Formula	Symmetry	System	Theory	Remark	Result
the reaction SiH3Cl* → SiH2Cl* + H* on Co/Si-terminated CoSi(100) precovered with 2.6 acac per nm²	-	1.56 nm² cell, acac: acetylacetonate	r2SCAN+rVV10//rev-vdW-DF2	the same calculation in rev-vdW-DF2 missed its lab check on clean surfaces' barriers; the barrier may be too high, as the path starts above the reactants' lowest state; the slab's lower magnetic state isn't used; the clean surface's cell may differ in width	energy of the transition state less that on the clean surface, both relative to the gas 1.08 eV
In-Ga-O in the amorphous phase (In:Ga at. ratio 1:5)	-	O atom (neighbours Ga at 1.87 Å (which has 4 O), Ga at 1.88 Å (4 O), Ga at 1.90 Å (4 O)), defect-free, quenched sample 3, rearranged to a lower form, 1 eV broadening, energy scale calibrated to ZnO's measured peak	LAK with a full core hole on r2SCAN geometries	such values missed their lab check; a learned potential made the glass	onset of the O K-edge absorption (where the cross-section reaches 0.25 Mb) 533.05 eV; centroid of the O K-edge absorption (over 528 to 548 eV) 538.65 eV; peak energy of the O K-edge absorption (1st of 3 peaks) 534.6 eV; peak energy of the O K-edge absorption (2nd of 3 peaks) 536.3 eV; peak energy of the O K-edge absorption (3rd of 3 peaks) 538.2 eV
p(2×2) asymmetric-dimer phase of clean Si0.5Ge0.5(100)	-	F atom (bonded to Si of the surface; F-surface Si 1.61 Å) of reacted XeF2 (split into Xe (with no bond to the surface) and 2 × F (on Si)), coverage 0.82 per nm²	r2SCAN on r2SCAN+rVV10 geometries	one random arrangement of the alloy; other products may be lower	Bader charge of F (ground state) -0.86 e; Bader charge of F (with the core hole, counting its charge) -0.06 e; adsorbate's gain of Bader electrons with the core hole (which overstates the charge transfer) 0.17
gas-phase silylation TaH3Cp2 + Si2H6 → TaH2(SiH3)Cp2 + SiH4	-	-	ωB97M-V//ωB97X-D3(BJ)	not checked against measurements	activation enthalpy at 298 K (from separated reactants, singlet path) 182.4 kJ/mol
aqueous OH⁻ attack on the Si-H bond of Si(SiH3)2F-H, a cluster model of silicon, in the presence of N(CH3)4⁺	-	3 further explicit waters, etchant at 1 mol/L, its parts already together, an alternative to the lowest path found, associative path	ωB97M-V/SMD//B3LYP-D4	this method missed its lab check; rough, as a constrained structure stands in for a saddle	Gibbs energy barrier at 25 °C (largest rise from the reactants or any minimum reached first) 54.3 kJ/mol
wurtzite zinc(II) oxide	-	Ag_Zn–In_Zn complex, charge +1, spin 1/2, about C1 symmetry, nucleus: In with 4 O at 2.01 to 2.06 Å, part of the defect, 3.55 Å from the atom with the most spin	HSE06 hybrid DFT	rough, as it's sensitive to the k-mesh; the isotropic part lacks core polarization	principal ¹¹⁵In hyperfine value (smallest in size) -3.70 MHz; principal ¹¹⁵In hyperfine value (middle in size) -4.05 MHz; principal ¹¹⁵In hyperfine value (largest in size) -4.62 MHz
[Ru(OH)4(H2O)2](aq) + C5H8O2 ⇌ [Ru(C5H7O2)(OH)3(H2O)](aq) + 2 H2O	-	ligand, in any protonation state: acetylacetonate	r2SCAN-D4/SMD//B3LYP-D4 with 12 explicit outer waters	not checked against measurements, and ωB97M-V/SMD's mean absolute error on binding constants is 2.5 log units	log10 of the equilibrium constant at 25 °C 9.5
an extra Ta atom in amorphous Ni50Ta50	-	relaxed from the largest voids, mean over sites	r2SCAN meta-GGA	not checked against measurements; a learned potential made the glass; some hops don't start from their lowest state	solution energy at the easiest hop's saddle (against bulk Ta) 2.41 eV
Ge(110) surface with each topmost Ge atom bonded to one H atom	-	etch step (*Ge)Ge(OH)3 + H2O(g) + NH3(g) → *GeH + Ge(OH)4(g) + NH3(g) (H2O breaking the last Ge-Ge back bond, with NH3 as the proton's relay; once the site has reacted with 2 H2O), 1.36 nm² cell	r2SCAN+rVV10	this method missed its lab check on barriers	activation barrier (from the adsorbed state) 0.82 eV; transition-state energy (relative to the separated reactants) -0.20 eV; overall barrier (largest rise from any state to a later one, desorption included) 0.82 eV
amorphous In-Ga oxide (In:Ga = 1:2)	-	O atom (bonded to 3 Ga; 3.86 Å from the defect) at interstitial H (charge -1; as a hydroxyl; nearest metals Ga at 2.4 Å, Ga at 2.5 Å, Ga at 2.6 Å, Ga at 2.6 Å and In at 2.8 Å)	LAK on r2SCAN geometries	such values missed their lab check; a learned potential made the glass; metals trap two of the electrons, and in HSE06 such forms are almost never as stable as charge +1; includes a lasting rearrangement of the glass	quadrupole coupling C_Q of ¹⁷O 5.03 MHz
hafnium zirconate	Pc	Ag_Hf, polar orthorhombic phase, Hf and Zr in alternate (001) planes, charge -2, spin 1/2, about C1 symmetry, nucleus: O with 2 Zr at 2.12 to 2.19 Å, 1 Hf at 2.19 Å and 1 Ag at 2.21 Å, 2.21 Å from the atom with the most spin	DD-PBE0 on HSE06 geometries	-	isotropic ¹⁷O hyperfine coupling a -42.7 MHz; axial ¹⁷O hyperfine coupling b (A∥ = a + 2b) -15.2 MHz; net spin on the atom (in its Voronoi cell) 0.090 electrons
α-cristobalite SiO2(101) surface with 4.9 single silanols/nm²	-	etch step (*O)3SiF + HF(g) → (*O)2SiF2 + *OH (HF breaking the Si-O back bond; biaxially strained by -4%), 1.50 nm² cell	HSE06-D3(BJ)//r2SCAN+rVV10	not checked against measurements	adsorption energy before reaction (negative if bound) -0.64 eV; reaction energy (from the separated reactants to the product) 0.30 eV; reaction energy (from the separated reactants to the product, at the best site found) -0.36 eV
fluorinated β-phase Ga2O3(010) with 11.6 F per square nanometre	-	reaction Ga* + 3 F* + 2 THF(g) → Ga vacancy + GaF3(THF)2(g) at a top Ga atom (originally bonded to 3 F and 2 O), 1.37 nm² cell	HSE06-D3(BJ)//r2SCAN+rVV10	not checked against measurements; the surface is metastable, as it has a lower form	overall reaction energy per atom removed 2.29 eV
solid Os(C5Me5)(C6H9O) (C6H9O has SMILES C=C(C)C=C(C)[O-])	-	molecular crystal, space group P212121, 4 formula units per primitive cell, hypothetical packing copied from the Ru analogue	PBE0-D4//rev-vdW-DF2	the same calculation in rev-vdW-DF2 missed its lab check on differences between like compounds	static sublimation energy (no vibrations) 100.0 kJ/mol; sublimation enthalpy at 298 K (estimated as the static energy minus 2RT) 95.0 kJ/mol; D4 dispersion part of the static sublimation energy 105.7 kJ/mol
bixbyite scandium(III) oxide	-	Cl_i, in the lowest form on its migration path	HSE06 hybrid DFT	a rival form or path lies close; not checked against measurements	lowest principal value of the elastic dipole (positive if it expands the crystal) (charge +1, Fermi level at the valence band top) 14.0 eV; middle principal value of the elastic dipole (positive if it expands the crystal) (charge +1, Fermi level at the valence band top) 21.5 eV; highest principal value of the elastic dipole (positive if it expands the crystal) (charge +1, Fermi level at the valence band top) 31.8 eV
baddeleyite-type hafnium dioxide	-	Nb_Hf–S_O complex, charge -1, spin 1, on the O site with 3 Hf at a mean 2.08 Å, about C1 symmetry, nucleus: Hf with 6 O at 2.03 to 2.26 Å and 1 S at 2.53 Å, 3.48 Å from the atom with the most spin	PBEsol on HSE06 geometries	-	net spin on the atom (in its Voronoi cell) 0.015 electrons
Zn2SnO4 (P4122) with Hf on 12.5% of the Zn sites (3.1×10²¹ cm⁻³)	-	periodic array of neutral dopants, site beside 6 O, at the undoped r2SCAN lattice, site symmetry 1, no spin-orbit coupling	r2SCAN meta-GGA	not checked against measurements; another form is close in energy, and other methods may prefer it; the conduction band edge is ill-defined	shift on doping of the lowest level into which the conduction band edge splits -0.662 eV; spectral weight of the lowest level into which the conduction band edge splits 71 %; shift on doping of the second-lowest level into which the conduction band edge splits 1.227 eV; spectral weight of the second-lowest level into which the conduction band edge splits 23 %
cleavage of the Si–Si bond in the Si cluster model SiH2F-SiH3 by aqueous F⁻	-	3 further explicit waters, etchant at 1 mol/L, associative path	ωB97M-V/SMD//B3LYP-D4	this method missed its lab check; rough, as its top isn't a saddle	log10 of the Eyring rate per bond in s⁻¹ (25 °C, 1 mol/L of etchant) 2.6; log10 of the second-order Eyring rate constant per bond in L mol⁻¹ s⁻¹ (25 °C, dilute limit) 3.0
MoC	P-6m2	Ag migration by the interstitial mechanism	r2SCAN meta-GGA	-	Bader charge of Ag (in the lowest state) -0.28 e; magnetic moment of Ag (in the lowest state) 0 μB; relaxation volume (in the lowest state) 20.1 Å³; shortest Ag-C distance (in the lowest state) 2.05 Å; shortest Ag-Mo distance (in the lowest state) 2.34 Å
HfSiO4	I41/amd	Ti on Hf's site next to a vacancy of O, charge 0, atom: Ti with 7 O at 2.02 to 2.24 Å, part of the defect	r2SCAN meta-GGA	the vacancy's electrons may be shared out unevenly	Bader charge of Ti (ground state) 2.29 e
cubic rocksalt (B1) GaN with beryllium and silicon substituting 4.17% and 4.17% of the cations, respectively	-	stress-free, one quasi-random Ga44Be2Si2N48 cell	r2SCAN+rVV10	-	volume per cation site 18.45 Å³
P21/c monoclinic phase of Hf0.5Zr0.5O2 with La dopants at 12.5% of cation sites and charge-neutralizing O vacancies at 3.12% of sites	-	clamped to the polar phase's (001) plane at 0% biaxial strain, in its own lowest orientation, one quasi-random Hf14Zr14La4O62 cell	DFT-LDA	not checked against measurements	energy relative to the polar Pca21 film 7.1 meV per formula unit
CoSi2	-	A step (close-packed, with a square microfacet) on the (111) surface, fluorite structure, unreconstructed, one layer high	DFT (PBEsol)	the same calculation in r2SCAN+rVV10 missed its lab check	ratio of step energies (this one's per length to that of the B step (close-packed, with a triangular microfacet)) 1.29; step formation energy per length (extrapolated to an isolated step from terraces 5.4 to 15.2 Å wide) 216.8 meV/Å
Al3Sc	Pm-3m	randomly placed Cu atoms on Al sites, 2.9 per 100 lattice sites, or 4% of the Al sites, atoms at rest, averaged over directions	PBEsol + Kubo-Greenwood	-	residual resistivity 9.9 μΩ cm; residual resistivity per defect concentration 3.4 μΩ cm per % of sites